Simulation summary

r²SCAN+rVV10 and r²SCAN predicts that AgAlTeSe (space group I212121) has a highest longitudinal piezoelectric constant e of 0.21 C/m2, a maximum longitudinal piezoelectric strain coefficient of 5.3 pC/N, a max. shear d coefficient of 12.7 pC/N, a magnitude of d_h of 0.0 pC/N, an effective g_33 along the optimum direction of 64.1 mV m/N and a largest electromechanical coupling k_t² of 0.7 %.

r²SCAN predicts that BaZnB2O5 (space group C2) has a highest longitudinal piezoelectric constant e of 0.34 C/m2, a maximum longitudinal piezoelectric strain coefficient of 5.5 pC/N, a max. shear d coefficient of 10.9 pC/N, a magnitude of d_h of 1.3 pC/N, an effective g_33 along the optimum direction of 80.3 mV m/N and a largest electromechanical coupling k_t² of 1.0 %.

r²SCAN and HSE06 gives SrCuIrO6 (space group C2) a highest longitudinal piezoelectric constant e of 0.27 C/m2, a maximum longitudinal piezoelectric strain coefficient of 3.8 pC/N, a max. shear d coefficient of 16.5 pC/N, a magnitude of d_h of 0.6 pC/N, an effective g_33 along the optimum direction of 36.5 mV m/N and a largest electromechanical coupling k_t² of 0.6 %.

r²SCAN predicts that lanthanum diphosphide (space group Cc) has a highest longitudinal piezoelectric constant e of 0.20 C/m2, a maximum longitudinal piezoelectric strain coefficient of 2.4 pC/N, a max. shear d coefficient of 4.9 pC/N, a magnitude of d_h of 0.5 pC/N, an effective g_33 along the optimum direction of 11.8 mV m/N and a largest electromechanical coupling k_t² of 0.2 %.

r²SCAN gives Cu2HgSiS4 (space group I-42m) a highest longitudinal piezoelectric constant e of 0.48 C/m2, a maximum longitudinal piezoelectric strain coefficient of 6.0 pC/N, a max. shear d coefficient of 15.0 pC/N, a magnitude of d_h of 0.0 pC/N, an effective g_33 along the optimum direction of 49.9 mV m/N and a largest electromechanical coupling k_t² of 1.4 %.

r²SCAN predicts that Ba2MoO5 (space group P1) has a highest longitudinal piezoelectric constant e of 0.27 C/m2, a maximum longitudinal piezoelectric strain coefficient of 6.8 pC/N, a max. shear d coefficient of 8.0 pC/N, a magnitude of d_h of 2.3 pC/N, an effective g_33 along the optimum direction of 80.6 mV m/N and a largest electromechanical coupling k_t² of 1.4 %.

r²SCAN+rVV10 and r²SCAN gives BaCl2 (space group P-62m) a highest longitudinal piezoelectric constant e of 0.40 C/m2, a maximum longitudinal piezoelectric strain coefficient of 12.8 pC/N, a max. shear d coefficient of 25.5 pC/N, a magnitude of d_h of 0.0 pC/N, an effective g_33 along the optimum direction of 143 mV m/N and a largest electromechanical coupling k_t² of 3.2 %.

r²SCAN+U and HSE06 gives Y2CrVO8 (space group F222) a highest longitudinal piezoelectric constant e of 0.24 C/m2, a maximum longitudinal piezoelectric strain coefficient of 1.5 pC/N, a max. shear d coefficient of 6.5 pC/N, a magnitude of d_h of 0.0 pC/N, an effective g_33 along the optimum direction of 13.7 mV m/N and a largest electromechanical coupling k_t² of 0.2 %.